Simulation summary

molybdenite (MoS$_2$) [P6$_3$/mmc], H$_{\mathrm{i}}$ center, 2H phase, experimental lattice parameters, -1 charge state, Cs symmetry
functional: GGA-PBEsol
bond length r(H–S) in the defect centre: 1.494 angstrom

quartz (SiO$_2$) [P3$_2$21], S$_{\mathrm{O}}$-H$_{\mathrm{i}}$ complex, charge state +1, C1 symmetry
functional: PBEsol at r2SCAN's lattice
bond length r(H–S) in the defect centre: 1.397 angstrom